First-principles data

[rev-vdW-DF2] reaction Ir(MeCp)(chd)* → Ir(cyclo[CH2CHCHCHCHCH])(MeCp)* + H* on Ir(111) precovered with 5.6 NH per nm², 1.61 nm² cell, chd: 1,3-cyclohexadiene (remark: this method missed its lab check on clean surfaces' barriers; the layer has a lower arrangement that the search missed; the search may have missed a lower arrangement of the layer; it binds differently on the clean surface): energy of the transition state less that on the clean surface, both relative to the gas = 0.92 eV
[RPBE//rev-vdW-DF2] NH3* → NH2* + H* on acac-precovered Ru(0001) (2.5 acac/nm²), 1.59 nm² cell, acac: acetylacetonate (remark: the barrier may be too high, as the path starts above the reactants' lowest state; the clean surface's cell may differ in width): energy of the transition state less that on the clean surface, both relative to the gas = 0.47 eV
[rev-vdW-DF2] the reaction Rh(CH2CHCH2)3* → Rh(CH2CHCH2)2* + CH2CHCH2* on Rh(111) precovered with 5.1 O per nm², 1.57 nm² cell (remark: this method missed its lab check on clean surfaces' barriers; the clean surface was searched harder than the layer; only an estimate, as no saddle converged; the clean surface's value is doubtful): energy of the transition state less that on the clean surface, both relative to the gas = 0.04 eV
[optB88-vdW//rev-vdW-DF2] MoOCl4* → MoCl4* + O* on Mo(110) precovered with 8.0 Cl/nm², in-plane cell area 1.12 nm² (remark: the same calculation in rev-vdW-DF2 missed its lab check on clean surfaces' barriers; the layer rearranges into a higher form than its reference, and a lower one may exist; it binds differently on the clean surface): energy of the transition state less that on the clean surface, both relative to the gas = 4.87 eV